r²SCAN predicts that AgCuCl6 (space group R-3, No. 148) has a volume of 22 Å³/atom. PBEsol predicts that BiP (space group R3m, No. 160) (at 0.5 GPa) has a volume of 25 Å³/atom.